| Formula | Symmetry | System | Theory | Remark | Result |
|---|---|---|---|---|---|
| Ti4ZrSe10 | P-3m1 | +1.5% shear, axes [1-100] and [11-20] | TM | - | mean density of states in a window of roughly ±0.4 eV centred on EF 0.328 states/eV per atom |
| In6Al3GaP10 | Pm | biaxially strained by -3% in the (100) plane | DFT-r2SCAN | - | hole effective mass mh* harmonically averaged over directions 0.270 m₀; strain energy 22.25 meV/atom; average in-plane stress (σxx + σyy)/2 (tensile > 0) -5.174 GPa |
| NiPtAg12 | P-1 | - | DFT-PBEsol | - | softest optical mode frequency at q = 0 (negative if unstable) 61.58 cm-1 |
| Ti3Si5Ge | C2 | -1.5% uniaxial deformation along [100] | CHGNet 0.3.0 (machine-learned potential) | - | average volume per atom 14.5 Å3/atom |
| HfIrSn | F-43m | - | DFT (LDA) | doubtful: it includes the strain energy of another functional's geometry | energy per atom referenced to the P-62m structure 9.67 meV/atom |
| Al2TaNbO8 | Pnc2 | at 12 gigapascals | DFT-r2SCAN | - | hole effective mass mh* harmonically averaged over directions 1.452 m₀ |
| Ti4O4TeS3 | I4mm | - | rev-vdW-DF2 | doubtful: the gap is so narrow that the bands may be inverted | hole effective mass mh* harmonically averaged over directions 0.466 m₀ |
| W2GaC | R3m | on the lattice of Nb2GaC | SOGGA11 | - | mean density of states in a window of roughly ±0.2 eV centred on EF 0.668 states/eV per atom; mean carrier speed at the Fermi energy 4.618 10⁵ m/s |
| V9Nb2 | C2/m | at 6 gigapascals | DFT-PBEsol | - | average volume per atom 13.4 Å3/atom |
| TaVMo | Imma | - | DFT-PBEsol | - | mean density of states in a window of roughly ±0.2 eV centred on EF 0.470 states/eV per atom |
| Sr3Si2O7 | I4/mmm | - | DFT-PBEsol | - | E_f -2.94 eV per atom |
| Pt7Ni | Fm-3m | -3% uniaxial strain along [111], other dimensions held | DFT-PBEsol | - | total magnetic moment per atom 0.21 μB per atom |
| Sn5Ge3O8 | I4mm | on the lattice of Pb5Ge3O8 | DFT-r2SCAN | - | E_onset (α = 10 μm⁻¹) 2.830 eV; reflectance R at λ = 589 nm 23.15 %; refractive index at a wavelength of 589 nm 2.855; extinction coefficient κ (λ = 589 nm) 0.016; refractive index at a wavelength of 193 nm 1.418; extinction coefficient κ (λ = 193 nm) 1.247 |
| AgCa2GaTe4 | I-42m | - | DFT-PBEsol | - | CBM effective mass 0.18 m₀ |
| W2Ir3Ru3 | P-3m1 | - | DFT (LDA) | - | mean density of states in a window of roughly ±0.4 eV centred on EF 0.568 states/eV per atom |
| C2H6Cl5SeTa | Cmc21 | - | r²SCAN+D3(BJ) | - | distance from H to its farthest first-shell neighbor 1.087 Å |